Simulation summary

According to PBEsol+D3, KRbGeI4 (Cmcm) (remark: doubtful: it includes the strain energy of another functional's geometry) has an E<sub>mix</sub> (ref. Rb<sub>2</sub>GeI<sub>4</sub> and K<sub>2</sub>GeI<sub>4</sub>, both I4/mmm) of 1.312 meV/atom.
At the HSE06 hybrid DFT level, ordered K<sub>1.5</sub>Rb<sub>0.5</sub>GeI<sub>4</sub> (Amm2) (remark: doubtful: the cell and its end members may not have kept one structure) shows an E<sub>mix</sub> (ref. Rb<sub>2</sub>GeI<sub>4</sub> and K<sub>2</sub>GeI<sub>4</sub>, both I4/mmm) of 0.542 meV/atom.